We ran r2SCAN meta-GGA on a Zn atom (bonded to 4 O; 3.29 Å from the defect) at an O vacancy holding two H (charge +2; as one H on metal and a hydroxyl; the missing O was bonded to 1 Ga and 2 Zn; nearest metals Ga at 2.1 Å, Zn at 2.2 Å, Zn at 2.5 Å, Zn at 3.3 Å and Ga at 3.9 Å) in InGaZnO₄ in a low-density amorphous state at 5.53 g/cm³ (remark: such values missed their lab check; a learned potential made the glass) and found that its ⁶⁷Zn NMR quadrupolar coupling parameter C_Q is 29.3 MHz and its asymmetry parameter of the nuclear quadrupole interaction is 0.49.